Calculated properties

Q: What does rev-vdW-DF2//r2SCAN+rVV10 give for Si2Cl6 adsorbed on a full inhibitor layer of (dimethylamino)trimethylsilane (bound by SiMe3(NMe2) + H* → SiC3H9* + C2H7N; 2.8 per nm²), less one molecule per cell, on non-crystalline SiO<sub>2</sub> with 4.1 surface OH groups per square nanometer (surface cell area 1.45 nm²) (remark: not checked against measurements; one patch of a glass that a learned potential made; the slab has a lower form)?
A: The non-dissociative adsorption energy (negative if bound) is -0.51 eV.